* pre-reaction complex of the gas-phase ligand exchange MoO2Cl2 + Al(C2H5)3 → MoO2(C2H5)Cl + Al(C2H5)2Cl, in the singlet electronic state: ωB97X-D3(BJ) Mo-Cl distance (bond that the reaction breaks) 2.22 Å, Mo-Cl Mayer bond order (bond that the reaction breaks) 1.06, Al-C distance (bond that the reaction breaks) 1.98 Å, Al-C Mayer bond order (bond that the reaction breaks) 1.00, Mo-C distance (bond that the reaction forms) 3.79 Å, Mo-C Mayer bond order (bond that the reaction forms) 0.00
* insertion channel of the gas-phase SiH2 + MoCl5 reaction leading to Mo(SiH2Cl)Cl4: ωB97X-D3(BJ) Mo-Cl distance (reacting bond in the first reactant) 2.28 Å, Mo-Cl Mayer bond order (reacting bond in the first reactant) 1.13, Hirshfeld charge on the Mo in the first reactant 0.65 e
* intermediate complex in the ligand exchange MoOCl4 + BH3 → MoH(O)Cl3 + BH2Cl in the gas phase, on the singlet surface, new bonds made with the old ones still present: ωB97X-D3(BJ) Mo-Cl distance (bond that the reaction breaks) 2.67 Å, Mo-Cl Mayer bond order (bond that the reaction breaks) 0.42, B-H distance (bond that the reaction breaks) 1.38 Å, B-H Mayer bond order (bond that the reaction breaks) 0.41, Mo-H distance (bond that the reaction forms) 1.81 Å, Mo-H Mayer bond order (bond that the reaction forms) 0.51
* pre-reaction complex of the gas-phase ligand exchange MoCl5 + Al(CH3)3 → Mo(CH3)Cl4 + Al(CH3)2Cl, S = 1/2: ωB97X-D3(BJ) Mo-Cl distance (bond that the reaction breaks) 2.35 Å, Mo-Cl Mayer bond order (bond that the reaction breaks) 0.90, Al-C distance (bond that the reaction breaks) 1.97 Å, Al-C Mayer bond order (bond that the reaction breaks) 1.03, Mo-C distance (bond that the reaction forms) 3.84 Å, Mo-C Mayer bond order (bond that the reaction forms) 0.00
* transition state of the gas-phase reaction MoOCl4 + Si(OCH3)(OSiH3)3 → MoO(OSi(OSiH3)3)Cl3 + CH3Cl, singlet path; second reactant: a molecular model of a methoxy group; surface modeled: silica: ωB97X-D3(BJ) Mo-Cl distance (breaking bond) 2.58 Å, Mo-Cl Mayer bond order (breaking bond) 0.61, C-O distance (breaking bond) 2.14 Å, C-O Mayer bond order (breaking bond) 0.22, Mo-O distance (forming bond) 1.95 Å, Mo-O Mayer bond order (forming bond) 0.63
* first-order saddle point for formation of MoCl3 and HCl from MoCl4 and atomic H via gas-phase abstraction, quartet path: ωB97X-D3(BJ) Mo-Cl distance (breaking bond) 2.32 Å, Mo-Cl Mayer bond order (breaking bond) 0.80, H-Cl distance (forming bond) 1.66 Å, H-Cl Mayer bond order (forming bond) 0.39
* transition state of the gas-phase reaction MoOCl4 + SiH(OSiH3)3 → MoO(Si(OSiH3)3)Cl3 + HCl, singlet path; second reactant: a molecular model of a hydride; surface modeled: silica: ωB97X-V Mo-Cl distance (breaking bond) 2.75 Å, Mo-Cl Mayer bond order (breaking bond) 0.53, H-Si distance (breaking bond) 1.77 Å, H-Si Mayer bond order (breaking bond) 0.24, Mo-Si distance (forming bond) 2.89 Å, Mo-Si Mayer bond order (forming bond) 0.53
* MoOCl4 + HI → MoOCl3I + HCl protolysis transition state in the gas phase, singlet PES: ωB97X-D3(BJ) Mo-Cl distance (breaking bond) 2.53 Å, Mo-Cl Mayer bond order (breaking bond) 0.72, H-I distance (breaking bond) 1.70 Å, H-I Mayer bond order (breaking bond) 0.74, Mo-I distance (forming bond) 2.96 Å, Mo-I Mayer bond order (forming bond) 0.60